aqueous conversion of [La(H3SiO4)(OH)(H2O)6]⁺ (square antiprismatic, singlet, ligand bound by 1 O, protonated at O ×3) to [La(H3SiO4)(OH)(H2O)5]⁺ (capped trigonal prismatic, singlet, ligand bound by 1 O, protonated at O ×3), balanced by liquid water; ligand, in any protonation state: silicate; PBE0-D3(BJ)/SMD//B3LYP-D4 with no outer waters (remark: not checked against measurements); standard Gibbs free energy change at 25 °C: 5.0 kJ mol⁻¹